Calculated properties

We ran r2SCAN+rVV10 on rev-vdW-DF2 geometries on an ordered monolayer of the thiol C8H18S (R-SH → RS* + ½ H2, R = octyl) on bare Cu(100) surface (4.51 molecules per square nanometre, with 2 in the computational cell) (remark: this kind of calculation missed its lab check; without the metal adatoms that real thiolates bind; such changes were mostly too negative) and found that its work function shift ΔΦ on coating is -1.98 eV.